Simulation summary

Task: estimate the r2SCAN+rVV10 with HSE06 band edges result for F on O's site in α-V2O5 in Pmmn (site 4e at 0.25 0.1 0.49).
Answer: unpaired electrons (charge +1) 0.00 and unpaired electrons (charge 0) 1

Q: What does DFT (r2SCAN) give for the CrGe (100) surface in P213 (outermost layer Cr, subsurface Ge)?
A: The surface energy is 1.15 J/m2.